Computed values

* tetragonal AgAu$_{3}$Cs$_{6}$I$_{2}$ in I4mm, no. 107: PBEsol bulk modulus B 13 GPa
* hexagonal H$_{6}$K$_{2}$Ti in P$\bar{6}$2m, no. 189: PBEsol bulk modulus B 41 GPa
* hexagonal AgAlY in P$\bar{6}$2m, no. 189: PBEsol bulk modulus B 87 GPa
* Na2HgSnSeS3 in P1: r2SCAN bulk modulus B 29 GPa
* tetragonal AgBeCuGeTe$_{4}$ in I$\bar{4}$, no. 82: HSE06 bulk modulus B 51 GPa
* Mg2Pt3Zn3 in Amm2: PET-MAD-S 1.6 (machine-learned potential) bulk modulus B 125 GPa
* cubic AlGeMo$_{6}$ in Pm$\bar{3}$, no. 200: PBEsol bulk modulus B 249 GPa
* rhombohedral As$_{2}$BaTe$_{4}$ in R$\bar{3}$m, no. 166: rVV10 bulk modulus B 38 GPa